DFT results

| formula | symmetry | functional | holes' least distance to the next band, among the states near their edge [eV] | distance from the holes' edge to the other spin's [eV] |
|---|---|---|---|---|
| Cs2BaNb2O7 | Fmm2 | r2SCAN | 0.01 | 0.00 |